Computed values

Q: What does transition-state theory on r2SCAN+rVV10 give for one Ni atom adsorbed on the Cu(100) slab with an applied equibiaxial tensile strain of 1.5% (remark: not checked against measurements; the prefactor is assumed, and may be tenfold off)?
A: The surface exchange rate per path for the adatom at 25 °C is 32 s⁻¹, the surface exchange rate per path for the adatom at 100 °C is 5300 s⁻¹, the surface exchange rate per path for the adatom at 250 °C is 1.8e+06 s⁻¹ and the surface exchange rate per path for the adatom at 400 °C is 4.5e+07 s⁻¹.